Within PBEsol, PdGe (P213) (on the lattice of NiGe) (remark: doubtful: the average over energy may be far from the value at the Fermi level itself, and can even change the other way) is found to have a density of states N(E) averaged over approximately E_F ± 0.2 eV of 0.252 states/eV per atom.
Within rVV10, Mg2Pt5Cu (I4/mmm) is found to have a density of states N(E) averaged over approximately E_F ± 0.2 eV of 0.639 states/eV per atom.
ZrSiC2 (Pmn21) was studied in mBEEF, where its density of states N(E) averaged over approximately E_F ± 0.2 eV equals 0.164 states/eV per atom.
Within HSE12, TiZr3Ga2 (Fmm2) is found to have a density of states N(E) averaged over approximately E_F ± 0.2 eV of 0.667 states/eV per atom.
PtPbAsO6 (P312) was studied in optB88-vdW, where its density of states N(E) averaged over approximately E_F ± 0.2 eV equals 0.399 states/eV per atom.
Within HISS, V3B4 (Immm) (+2% uniaxial strain along [100], other dimensions held) is found to have a density of states N(E) averaged over approximately E_F ± 0.2 eV of 0.268 states/eV per atom, a strain energy of 7.338 meV atom⁻¹ and an applied uniaxial stress (σ > 0 for tension) of 14.18 GPa.
Within mBEEF, TaAl (I4_1/amd) is found to have a density of states N(E) averaged over approximately E_F ± 0.2 eV of 0.560 states/eV per atom and a mean Fermi velocity ⟨v_F⟩ of 5.033 10⁵ m/s.
MnCoPtNi (Pmmm) was studied in r2SCAN, where its density of states N(E) averaged over approximately E_F ± 0.2 eV equals 0.514 states/eV per atom, its mean Fermi velocity ⟨v_F⟩ equals 5.210 10⁵ m/s, its spin polarization around the Fermi energy equals -31.83 % and its largest local magnetic moment (spin contribution) equals 3.846 μB.
Within vdW-DF2, Ta3W5 (Im-3m) is found to have a density of states N(E) averaged over approximately E_F ± 0.2 eV of 0.557 states/eV per atom.
Within SCAN, Hf2ZrInC (P4/mmm) is found to have a density of states N(E) averaged over approximately E_F ± 0.2 eV of 0.498 states/eV per atom.
TaCoNiCu (Pmmm) was studied in HSE12 (remark: doubtful: a missing or small moment may come from starting with too little spin, or none), where its density of states N(E) averaged over approximately E_F ± 0.2 eV equals 0.501 states/eV per atom and its mean Fermi velocity ⟨v_F⟩ equals 4.002 10⁵ m/s.
Within PBEsol, Zr3N2 (R-3c) is found to have a density of states N(E) averaged over approximately E_F ± 0.2 eV of 0.429 states/eV per atom.
Within PBEsol, Ti3Ir (Fm-3m) is found to have a density of states N(E) averaged over approximately E_F ± 0.2 eV of 1.481 states/eV per atom, a mean Fermi velocity ⟨v_F⟩ of 3.209 10⁵ m/s, a G_Hill of 67.08 GPa, a Hill Young's modulus E_H of 179.4 GPa, an elastic stiffness c11 of 265.9 GPa and an elastic stiffness c12 of 142.4 GPa.
Within LAK, Ta3Pt4 (I4/mmm) is found to have a density of states N(E) averaged over approximately E_F ± 0.2 eV of 0.402 states/eV per atom.
Within HSE06, Zr2V2CN3 (Pm) is found to have a density of states N(E) averaged over approximately E_F ± 0.2 eV of 0.214 states/eV per atom.
ordered Sn0.25Si0.25Ge0.5 (P3m1) (at 3 gigapascals) was studied in r2SCAN+SOC, where its density of states N(E) averaged over approximately E_F ± 0.2 eV equals 0.058 states/eV per atom.
Within MS-PBEl, NiTi (P21/m) (+3.6% shear strain between [100] and [010]) is found to have a density of states N(E) averaged over approximately E_F ± 0.2 eV of 0.573 states/eV per atom, a mean Fermi velocity ⟨v_F⟩ of 2.552 10⁵ m/s, a strain energy of 5.588 meV atom⁻¹ and a σ_shear of 3.614 GPa.
Within r2SCAN, VNb2Rh3 (P4/mmm) is found to have a density of states N(E) averaged over approximately E_F ± 0.2 eV of 0.918 states/eV per atom.
TaAs2 (P6_222) (at 10 gigapascals) was studied in LAK, where its density of states N(E) averaged over approximately E_F ± 0.2 eV equals 0.469 states/eV per atom.
Within rev-vdW-DF2, Ti2S (P6_3/mmc) is found to have a density of states N(E) averaged over approximately E_F ± 0.2 eV of 0.731 states/eV per atom.
Within MS1, CaAl4 (I4/mmm) is found to have a density of states N(E) averaged over approximately E_F ± 0.2 eV of 0.252 states/eV per atom.
Hf2C (P-3m1) was studied in r2SCAN, where its density of states N(E) averaged over approximately E_F ± 0.2 eV equals 0.615 states/eV per atom, its mean Fermi velocity ⟨v_F⟩ equals 3.585 10⁵ m/s, its directionally averaged bare plasma frequency equals 4.027 eV, its intraband plasma energy for polarisation parallel to the basal plane equals 4.476 eV, its ω_p ∥ c equals 2.930 eV and its ρ × λ (directional average) equals 13.68 10⁻¹⁶ Ω m².
Within r2SCAN+SOC, Ba2Al7Si (P-4m2) is found to have a density of states N(E) averaged over approximately E_F ± 0.2 eV of 0.198 states/eV per atom.
RbNaCdF6 (P312) was studied in WC (remark: doubtful: a missing or small moment may come from starting with too little spin, or none), where its density of states N(E) averaged over approximately E_F ± 0.2 eV equals 1.220 states/eV per atom.
AlNi (R-3m) was studied in HISS, where its density of states N(E) averaged over approximately E_F ± 0.2 eV equals 0.233 states/eV per atom and its mean Fermi velocity ⟨v_F⟩ equals 10.57 10⁵ m/s.
Within WC, CaRh3GaGe (P-6m2) (remark: doubtful) is found to have a density of states N(E) averaged over approximately E_F ± 0.2 eV of 0.553 states/eV per atom.
δ′-NbN (P6_3/mmc) ([1-100] axis strained uniaxially by +1.5%) was studied in TPSS, where its density of states N(E) averaged over approximately E_F ± 0.2 eV equals 0.203 states/eV per atom and its mean Fermi velocity ⟨v_F⟩ equals 4.470 10⁵ m/s.
Er3InO (Pm-3m) (at the lattice parameters of Sc3InO) was studied in r2SCAN+SOC, where its density of states N(E) averaged over approximately E_F ± 0.2 eV equals 1.208 states/eV per atom, its largest local magnetic moment (spin contribution) equals 2.637 μB and its maximum magnitude of the site-projected orbital moment equals 1.051 μB.
Within vdW-DF2, TiPd2 (I4/mmm) (under uniaxial strain of +3% in the [100] direction, other dimensions fixed) is found to have a density of states N(E) averaged over approximately E_F ± 0.2 eV of 0.731 states/eV per atom, a mean Fermi velocity ⟨v_F⟩ of 2.837 10⁵ m/s, a strain energy of 5.357 meV atom⁻¹ and an applied uniaxial stress (σ > 0 for tension) of 3.860 GPa.
Ta4Cr (R-3m) (at the lattice parameters of V4Cr) was studied in vdW-DF3-opt1, where its density of states N(E) averaged over approximately E_F ± 0.2 eV equals 0.779 states/eV per atom.
Within HSEsol, Ta2NbHfN4 (Pmm2) is found to have a density of states N(E) averaged over approximately E_F ± 0.2 eV of 0.340 states/eV per atom.
MoPtAl2 (P4/mmm) was studied in r2SCAN-L, where its density of states N(E) averaged over approximately E_F ± 0.2 eV equals 0.691 states/eV per atom and its mean Fermi velocity ⟨v_F⟩ equals 3.327 10⁵ m/s.